DFT results

Calculations on combined attack by HF(aq) and H$_{3}$O⁺(aq) on the SiON model cluster Si(OH)$_{3}$-OSi(NH$_{2}$)$_{3}$ with rupture of the Si–O bond (associative route in 1 M pre-associated etchant with 3 extra explicit solvent waters) with r2SCAN-D4/SMD//B3LYP-D4 (remark: this method missed its lab check; the change with temperature is unreliable) yield a log10 of the Eyring rate constant per bond (s⁻¹) at 80 °C and 1 M preassociated etchant of 7.7.
With ωB97M-V/C-PCM//B3LYP-D4, we obtain for Si-O bond breaking by H$_{3}$PO$_{4}$(aq) plus H$_{3}$O⁺(aq) in SiO$_{2}$ modeled as a Si(OSiH$_{3}$)F$_{2}$-OSiH$_{3}$ cluster (associative route in 1 M pre-associated etchant with 3 extra explicit solvent waters) (remark: this method missed its lab check; the change with temperature is unreliable) a log10 of the Eyring rate constant per bond (s⁻¹) at 80 °C and 1 M preassociated etchant of -2.7 and a log10 of the Eyring rate constant per bond (s⁻¹) at 160 °C and 1 M preassociated etchant of -1.9.
Calculations on the wet-etch step cleaving the Si-H bond of Si(GeH$_{3}$)$_{3}$-H (SiGe cluster model) with HF$_{2}$⁻ and NH$_{4}$⁺ in water (associative route in 1 M pre-associated etchant with 3 extra explicit solvent waters) with ωB97M-V/C-PCM//B3LYP-D4 (remark: this method missed its lab check; the change with temperature is unreliable) yield a log10 of the Eyring rate constant per bond (s⁻¹) at 80 °C and 1 M preassociated etchant of -2.6.
Calculations on the reaction of H3PO4 with AlCl2(H2O)–AsH2 (model compound for AlAs) that cleaves the Al–As linkage in aqueous solution (3 additional explicit water molecules, 1 M etchant, pathway in which the metal first binds the incoming group) with LC-ωPBE-D3(BJ)/SMD//B3LYP-D4 (remark: this method missed its lab check; the change with temperature is unreliable; the metal has fewer neighbors than in many solids, so may react far more easily than its film; the metal may hold too few waters; ωB97M-V's barriers on metals are below measured ones) yield a per-bond log10 TST rate (rate in s⁻¹) for 1 M etchant at T = 80 °C of 5.3 and a per-bond log10 TST rate (rate in s⁻¹) for 1 M etchant at T = 160 °C of 6.6.
Calculations on the aqueous cleavage of the Zn-O bond of Zn(OH)(H2O)2-OGa(OH)2(H2O) (a cluster model of an oxide of In, Ga, Zn or Sn, such as IGZO or ITO) by HF with H3O⁺ (route starting with metal binding of the new group, in 1 M pre-associated etchant with 3 extra explicit solvent waters) with LC-ωPBE-D3(BJ)/SMD//B3LYP-D4 (remark: this method missed its lab check; the change with temperature is unreliable; the metal has fewer neighbors than in many solids, so may react far more easily than its film; the metal may hold too few waters; ωB97M-V's barriers on metals are below measured ones; forms with a further bridge, which can be much lower, were left out) yield a log10 of the Eyring rate constant per bond (s⁻¹) at 80 °C and 1 M preassociated etchant of 8.0.
With ωB97M-V/C-PCM//B3LYP-D4, we obtain for the aqueous cleavage of the Si-O bond of Si(OH)2-O in the ring Si(OH)2O(SiH2O)4 (a cluster model of SiO2) by HF2⁻ with NH4⁺ (associative route in 1 M pre-associated etchant with 3 extra explicit solvent waters) (remark: this method missed its lab check; the change with temperature is unreliable) a log10 of the Eyring rate constant per bond (s⁻¹) at 80 °C and 1 M preassociated etchant of 4.8.
With r2SCAN-D4/SMD//B3LYP-D4, we obtain for H$_{2}$PO$_{4}$⁻-mediated In–O bond scission in the In$_{2}$O$_{3}$ model cluster In(OH)$_{2}$(H$_{2}$O)-OIn(OH)$_{2}$(H$_{2}$O) in water (3 additional explicit water molecules, 1 M etchant, pathway in which the metal first binds the incoming group) (remark: this method missed its lab check; the metal has fewer neighbors than in many solids, so may react far more easily than its film; the metal may hold too few waters; ωB97M-V's barriers on metals are below measured ones; forms with a further bridge, which can be much lower, were left out) a per-bond log10 TST rate (rate in s⁻¹) for 1 M etchant at T = 25 °C of 5.3.
Calculations on the aqueous Si-O bond cleavage of Si(OH)F$_{2}$-OH by HF plus H$_{3}$PO$_{4}$ (associative route in 1 M pre-associated etchant with 3 extra explicit solvent waters) with ωB97M-V/C-PCM//B3LYP-D4 (remark: this method missed its lab check; the change with temperature is unreliable) yield a log10 of the Eyring rate constant per bond (s⁻¹) at 80 °C and 1 M preassociated etchant of 4.8 and a log10 of the Eyring rate constant per bond (s⁻¹) at 160 °C and 1 M preassociated etchant of 4.4.